{"compound": "SiH(NMe2)3 adsorbed on hydroxylated monoclinic ZrO2(-111), with 4.5 bridging OH per nm²", "system": "coverage 0.75 × 10¹⁴ cm⁻², molecular state", "method": "r2SCAN+rVV10", "remark": "a bond of the surface opens", "shortest bond from adsorbate N to surface Zr [Å]": 2.60, "largest change in Si-N bond length on adsorption [Å]": 0.071, "largest change in C-N bond length on adsorption [Å]": 0.043, "largest change in Si-H bond length on adsorption [Å]": -0.016}